DFT results

[r2SCAN+rVV10] CaSnI4 [C2/m]: monolayer electron affinity = 3.33 eV, vertical distance between the top and bottom atoms of a layer = 3.63 Å, relaxation strain of the exfoliated layer = 0.0 %, interlayer distance in the bulk crystal = 6.96 Å, d_min (interlayer, atom to atom) = 4.20 Å
[r2SCAN+rVV10] Bi2HgO4 [C2/m]: monolayer electron affinity = 2.63 eV, vertical distance between the top and bottom atoms of a layer = 3.15 Å, interlayer distance in the bulk crystal = 5.17 Å, d_min (interlayer, atom to atom) = 2.75 Å
[r2SCAN+rVV10] Li2Pb2NpO6 [P-3]: monolayer electron affinity = 2.54 eV, M_tot (monolayer) = 1 μB per formula unit, vertical distance between the top and bottom atoms of a layer = 4.95 Å, relaxation strain of the exfoliated layer = -0.5 %, interlayer distance in the bulk crystal = 7.00 Å, d_min (interlayer, atom to atom) = 3.72 Å
[r2SCAN+rVV10] YSbBr6 [C2]: monolayer electron affinity = 3.41 eV, vertical distance between the top and bottom atoms of a layer = 3.20 Å, interlayer distance in the bulk crystal = 6.34 Å, d_min (interlayer, atom to atom) = 3.90 Å
[r2SCAN+rVV10] CaBi2Se4 [R-3m]: monolayer electron affinity = 4.65 eV, vertical distance between the top and bottom atoms of a layer = 10.42 Å, relaxation strain of the exfoliated layer = -0.2 %, interlayer distance in the bulk crystal = 13.22 Å, d_min (interlayer, atom to atom) = 3.71 Å
[r2SCAN+rVV10] Pd2PtI6 [C2/m]: monolayer electron affinity = 4.67 eV, vertical distance between the top and bottom atoms of a layer = 3.31 Å, interlayer distance in the bulk crystal = 4.50 Å, d_min (interlayer, atom to atom) = 3.45 Å
[r2SCAN+rVV10] ZrGeTeSe3 [Cmc2_1]: monolayer electron affinity = 3.95 eV, vertical distance between the top and bottom atoms of a layer = 7.51 Å, interlayer distance in the bulk crystal = 7.69 Å, d_min (interlayer, atom to atom) = 3.48 Å
[r2SCAN+rVV10] LiCdI3 [C2/m]: monolayer electron affinity = 3.26 eV, vertical distance between the top and bottom atoms of a layer = 10.15 Å, relaxation strain of the exfoliated layer = -0.2 %, interlayer distance in the bulk crystal = 11.77 Å, d_min (interlayer, atom to atom) = 4.19 Å
[r2SCAN+rVV10] Sc2Te3 [R-3m]: monolayer electron affinity = 4.78 eV, vertical distance between the top and bottom atoms of a layer = 6.87 Å, relaxation strain of the exfoliated layer = 0.0 %, interlayer distance in the bulk crystal = 10.18 Å, d_min (interlayer, atom to atom) = 4.08 Å
[r2SCAN+U+rVV10] FePdCl5 [C2/c]: monolayer electron affinity = 6.33 eV, vertical distance between the top and bottom atoms of a layer = 5.43 Å, interlayer distance in the bulk crystal = 5.72 Å, d_min (interlayer, atom to atom) = 3.27 Å
[r2SCAN+rVV10] CuTe2Cl [P21/c]: monolayer electron affinity = 4.19 eV, vertical distance between the top and bottom atoms of a layer = 2.78 Å, interlayer distance in the bulk crystal = 5.36 Å, d_min (interlayer, atom to atom) = 3.37 Å
[r2SCAN+U+rVV10] Li2MnBr6 [P-31m]: monolayer electron affinity = 6.52 eV, M_tot (monolayer) = 3 μB per formula unit, vertical distance between the top and bottom atoms of a layer = 2.90 Å, relaxation strain of the exfoliated layer = 0.2 %, interlayer distance in the bulk crystal = 6.21 Å, d_min (interlayer, atom to atom) = 3.87 Å
[r2SCAN+rVV10] Al2Se5 [C2/m]: monolayer electron affinity = 3.89 eV, vertical distance between the top and bottom atoms of a layer = 3.56 Å, interlayer distance in the bulk crystal = 6.32 Å, d_min (interlayer, atom to atom) = 3.80 Å
[r2SCAN+U+rVV10] CoHfCl6 [C2/c]: monolayer electron affinity = 4.70 eV, M_tot (monolayer) = 3 μB per formula unit, vertical distance between the top and bottom atoms of a layer = 2.85 Å, interlayer distance in the bulk crystal = 5.86 Å, d_min (interlayer, atom to atom) = 3.65 Å
[r2SCAN+rVV10] CrSb2S4Br [C2/m]: monolayer electron affinity = 4.26 eV, vertical distance between the top and bottom atoms of a layer = 2.99 Å, interlayer distance in the bulk crystal = 4.39 Å, d_min (interlayer, atom to atom) = 3.14 Å
[r2SCAN+rVV10] Ba(NH3)2Br2 [R-3m]: monolayer electron affinity = 0.89 eV, vertical distance between the top and bottom atoms of a layer = 6.50 Å, relaxation strain of the exfoliated layer = -2.7 %, interlayer distance in the bulk crystal = 5.98 Å, d_min (interlayer, atom to atom) = 2.34 Å
[r2SCAN+rVV10] KBr2F8 [C2/m]: monolayer electron affinity = 7.17 eV, M_tot (monolayer) = 1 μB per formula unit, vertical distance between the top and bottom atoms of a layer = 3.10 Å, interlayer distance in the bulk crystal = 5.72 Å, d_min (interlayer, atom to atom) = 2.85 Å
[r2SCAN+rVV10] WS2 [P-6m2]: monolayer electron affinity = 3.98 eV, vertical distance between the top and bottom atoms of a layer = 3.12 Å, relaxation strain of the exfoliated layer = 0.0 %, interlayer distance in the bulk crystal = 6.44 Å, d_min (interlayer, atom to atom) = 3.62 Å
[r2SCAN+rVV10] CsBi2CuBr8 [P-1]: monolayer electron affinity = 4.36 eV, vertical distance between the top and bottom atoms of a layer = 4.26 Å, interlayer distance in the bulk crystal = 6.14 Å, d_min (interlayer, atom to atom) = 3.74 Å
[r2SCAN+rVV10] U2O3Br4 [C2/m]: monolayer electron affinity = 5.78 eV, vertical distance between the top and bottom atoms of a layer = 6.74 Å, interlayer distance in the bulk crystal = 8.25 Å, d_min (interlayer, atom to atom) = 3.80 Å
[r2SCAN+rVV10] Na2TeBr6 [R-3]: monolayer electron affinity = 4.26 eV, vertical distance between the top and bottom atoms of a layer = 3.17 Å, relaxation strain of the exfoliated layer = 0.0 %, interlayer distance in the bulk crystal = 6.19 Å, d_min (interlayer, atom to atom) = 3.86 Å
[r2SCAN+rVV10] CdPb2O2At2 [C2/m]: monolayer electron affinity = 2.96 eV, vertical distance between the top and bottom atoms of a layer = 4.69 Å, relaxation strain of the exfoliated layer = -0.3 %, interlayer distance in the bulk crystal = 7.23 Å, d_min (interlayer, atom to atom) = 4.01 Å
[r2SCAN+rVV10] InTe2 [C2/m]: monolayer electron affinity = 5.07 eV, vertical distance between the top and bottom atoms of a layer = 8.86 Å, interlayer distance in the bulk crystal = 11.83 Å, d_min (interlayer, atom to atom) = 3.89 Å
[r2SCAN+rVV10] WO2F2 [Cc]: monolayer electron affinity = 6.28 eV, vertical distance between the top and bottom atoms of a layer = 3.62 Å, interlayer distance in the bulk crystal = 4.16 Å, d_min (interlayer, atom to atom) = 2.73 Å
[r2SCAN+U+rVV10] MnICl [P2_1/c]: monolayer electron affinity = 3.28 eV, M_tot (monolayer) = 5 μB per formula unit, vertical distance between the top and bottom atoms of a layer = 3.61 Å, interlayer distance in the bulk crystal = 6.69 Å, d_min (interlayer, atom to atom) = 3.92 Å
[r2SCAN+rVV10] Bi2Ge2Te5 [P-3m1]: monolayer electron affinity = 4.17 eV, vertical distance between the top and bottom atoms of a layer = 14.44 Å, relaxation strain of the exfoliated layer = -0.2 %, interlayer distance in the bulk crystal = 17.43 Å, d_min (interlayer, atom to atom) = 3.91 Å
[r2SCAN+rVV10] TiSiTe3 [R-3]: monolayer electron affinity = 4.71 eV, vertical distance between the top and bottom atoms of a layer = 3.64 Å, relaxation strain of the exfoliated layer = -0.2 %, interlayer distance in the bulk crystal = 7.03 Å, d_min (interlayer, atom to atom) = 4.07 Å
[r2SCAN+rVV10] SbAs [C2/m]: monolayer electron affinity = 3.78 eV, vertical distance between the top and bottom atoms of a layer = 2.76 Å, interlayer distance in the bulk crystal = 5.87 Å, d_min (interlayer, atom to atom) = 3.76 Å
[r2SCAN+rVV10] AsTe [C2]: monolayer electron affinity = 3.85 eV, vertical distance between the top and bottom atoms of a layer = 2.80 Å, interlayer distance in the bulk crystal = 5.79 Å, d_min (interlayer, atom to atom) = 3.95 Å
[r2SCAN+rVV10] Bi2Sn2Se5 [P-3m1]: monolayer electron affinity = 4.94 eV, vertical distance between the top and bottom atoms of a layer = 13.97 Å, relaxation strain of the exfoliated layer = -0.2 %, interlayer distance in the bulk crystal = 16.70 Å, d_min (interlayer, atom to atom) = 3.67 Å
[r2SCAN+rVV10] mercury(II) orthoborate [R-3c]: monolayer electron affinity = 2.59 eV, vertical distance between the top and bottom atoms of a layer = 0 Å, relaxation strain of the exfoliated layer = 0.8 %, interlayer distance in the bulk crystal = 2.09 Å, d_min (interlayer, atom to atom) = 2.67 Å
[r2SCAN+rVV10] PdTeSe4 [C2/m]: monolayer electron affinity = 5.08 eV, vertical distance between the top and bottom atoms of a layer = 3.22 Å, interlayer distance in the bulk crystal = 5.85 Å, d_min (interlayer, atom to atom) = 3.56 Å